With scalar-relativistic CCSD(T), we obtain for an isolated pair of neutral Zn and Hf atoms (lowest electronic state found, relative to the separate atoms) (remark: not checked against measurements; lacks spin-orbit coupling, which matters here) a pair potential V(r) at r = 1 Å of 155.7 eV, a pair potential V(r) at r = 1.1 Å of 98.46 eV, a pair potential V(r) at r = 1.2 Å of 63.04 eV, a pair potential V(r) at r = 1.3 Å of 41.08 eV, a pair potential V(r) at r = 1.4 Å of 27.34 eV and a pair potential V(r) at r = 1.5 Å of 18.59 eV.
With scalar-relativistic MP2, we obtain for an isolated pair of neutral Mg and Cs atoms (lowest electronic state found, relative to the separate atoms) (remark: not checked against measurements) a pair potential V(r) at r = 1.1 Å of 89.02 eV, a pair potential V(r) at r = 1.2 Å of 64.65 eV, a pair potential V(r) at r = 1.3 Å of 47.57 eV, a pair potential V(r) at r = 1.4 Å of 35.14 eV, a pair potential V(r) at r = 1.5 Å of 25.98 eV and a pair potential V(r) at r = 1.6 Å of 19.28 eV.
Calculations on a pair of neutral Ne and Cu atoms in vacuum (ΔE = E_pair − ΣE_atom, lowest electronic state identified) with scalar-relativistic PBE0 (remark: not checked against measurements) yield a pair potential V(r) at r = 0.45 Å of 771.5 eV, a pair potential V(r) at r = 0.5 Å of 559.5 eV, a pair potential V(r) at r = 0.6 Å of 314.5 eV, a pair potential V(r) at r = 0.7 Å of 189.0 eV, a pair potential V(r) at r = 0.8 Å of 117.3 eV and a pair potential V(r) at r = 0.9 Å of 72.09 eV.
Calculations on a pair of neutral P and Pt atoms in vacuum (ΔE = E_pair − ΣE_atom, lowest electronic state identified) with scalar-relativistic ωB97M-V (remark: not checked against measurements; lacks spin-orbit coupling, which matters here) yield a pair potential V(r) at r = 1.6 Å of 1.932 eV, a pair potential V(r) at r = 1.8 Å of -2.601 eV and a pair potential V(r) at r = 2 Å of -3.652 eV.
With scalar-relativistic r2SCAN, we obtain for a pair of neutral Si and Ag atoms in vacuum (ΔE = E_pair − ΣE_atom, lowest electronic state identified) (remark: not checked against measurements) a pair potential V(r) at r = 0.2 Å of 11685.9 eV, a pair potential V(r) at r = 0.25 Å of 7176.1 eV, a pair potential V(r) at r = 0.3 Å of 4746.4 eV, a pair potential V(r) at r = 0.35 Å of 3308.2 eV, a pair potential V(r) at r = 0.4 Å of 2337.6 eV and a pair potential V(r) at r = 0.45 Å of 1673.5 eV.
Calculations on a pair of neutral P and Cl atoms in vacuum (ΔE = E_pair − ΣE_atom, lowest electronic state identified) with scalar-relativistic MP2 (remark: not checked against measurements) yield a pair potential V(r) at r = 1.6 Å of 0.032 eV and a pair potential V(r) at r = 1.8 Å of -2.632 eV.
Calculations on a pair of neutral Br and Ir atoms in vacuum (ΔE = E_pair − ΣE_atom, lowest electronic state identified) with scalar-relativistic r2SCAN (remark: not checked against measurements) yield a pair potential V(r) at r = 0.35 Å of 9193.6 eV, a pair potential V(r) at r = 0.4 Å of 6313.1 eV, a pair potential V(r) at r = 0.45 Å of 4454.3 eV, a pair potential V(r) at r = 0.5 Å of 3174.7 eV, a pair potential V(r) at r = 0.6 Å of 1663.5 eV and a pair potential V(r) at r = 0.7 Å of 939.9 eV.
With scalar-relativistic LDA, we obtain for an isolated pair of neutral Y and Pd atoms (lowest electronic state found, relative to the separate atoms) (remark: not checked against measurements) a pair potential V(r) at r = 0.3 Å of 10637.1 eV, a pair potential V(r) at r = 0.35 Å of 7246.4 eV, a pair potential V(r) at r = 0.4 Å of 5117.5 eV, a pair potential V(r) at r = 0.45 Å of 3593.2 eV, a pair potential V(r) at r = 0.5 Å of 2597.1 eV and a pair potential V(r) at r = 0.6 Å of 1469.4 eV.
Calculations on a pair of neutral Tc and Os atoms in vacuum (ΔE = E_pair − ΣE_atom, lowest electronic state identified) with scalar-relativistic r2SCAN (remark: not checked against measurements) yield a pair potential V(r) at r = 0.8 Å of 656.5 eV, a pair potential V(r) at r = 0.9 Å of 385.5 eV and a pair potential V(r) at r = 1 Å of 228.7 eV.
Calculations on a pair of neutral Cr and Ga atoms in vacuum (ΔE = E_pair − ΣE_atom, lowest electronic state identified) with scalar-relativistic LDA (remark: not checked against measurements) yield a pair potential V(r) at r = 1.2 Å of 36.75 eV, a pair potential V(r) at r = 1.3 Å of 23.11 eV, a pair potential V(r) at r = 1.4 Å of 14.51 eV, a pair potential V(r) at r = 1.5 Å of 9.028 eV, a pair potential V(r) at r = 1.6 Å of 5.521 eV and a pair potential V(r) at r = 1.8 Å of 1.349 eV.
Calculations on a pair of neutral P and Fe atoms in vacuum (ΔE = E_pair − ΣE_atom, lowest electronic state identified) with scalar-relativistic ωB97M-V (remark: not checked against measurements) yield a pair potential V(r) at r = 1.1 Å of 35.24 eV, a pair potential V(r) at r = 1.2 Å of 21.92 eV, a pair potential V(r) at r = 1.3 Å of 13.03 eV, a pair potential V(r) at r = 1.4 Å of 7.279 eV, a pair potential V(r) at r = 1.5 Å of 3.627 eV and a pair potential V(r) at r = 1.6 Å of 1.366 eV.
Calculations on a pair of neutral Te and Ta atoms in vacuum (ΔE = E_pair − ΣE_atom, lowest electronic state identified) with scalar-relativistic ωB97M-V (remark: not checked against measurements) yield a pair potential V(r) at r = 0.9 Å of 460.2 eV and a pair potential V(r) at r = 1 Å of 294.4 eV.
With scalar-relativistic LDA, we obtain for a pair of neutral Fe and I atoms in vacuum (ΔE = E_pair − ΣE_atom, lowest electronic state identified) (remark: not checked against measurements) a pair potential V(r) at r = 1.3 Å of 40.57 eV, a pair potential V(r) at r = 1.4 Å of 24.81 eV, a pair potential V(r) at r = 1.5 Å of 14.56 eV, a pair potential V(r) at r = 1.6 Å of 7.819 eV, a pair potential V(r) at r = 1.8 Å of 0.510 eV and a pair potential V(r) at r = 2 Å of -2.464 eV.
Calculations on a pair of neutral Se and Re atoms in vacuum (ΔE = E_pair − ΣE_atom, lowest electronic state identified) with scalar-relativistic PBE0 (remark: not checked against measurements; lacks spin-orbit coupling, which matters here) yield a pair potential V(r) at r = 1.6 Å of 9.532 eV, a pair potential V(r) at r = 1.8 Å of 0.988 eV, a pair potential V(r) at r = 2 Å of -2.361 eV and a pair potential V(r) at r = 2.2 Å of -3.384 eV.
With scalar-relativistic CCSD(T), we obtain for an isolated pair of neutral B and Te atoms (lowest electronic state found, relative to the separate atoms) (remark: not checked against measurements) a pair potential V(r) at r = 1.6 Å of -1.066 eV and a pair potential V(r) at r = 1.8 Å of -3.413 eV.
Calculations on an isolated pair of neutral Ti and Re atoms (lowest electronic state found, relative to the separate atoms) with scalar-relativistic PBE0 (remark: not checked against measurements; lacks spin-orbit coupling, which matters here) yield a pair potential V(r) at r = 1 Å of 125.5 eV, a pair potential V(r) at r = 1.1 Å of 73.38 eV, a pair potential V(r) at r = 1.2 Å of 41.73 eV, a pair potential V(r) at r = 1.3 Å of 22.38 eV, a pair potential V(r) at r = 1.4 Å of 10.82 eV and a pair potential V(r) at r = 1.5 Å of 4.247 eV.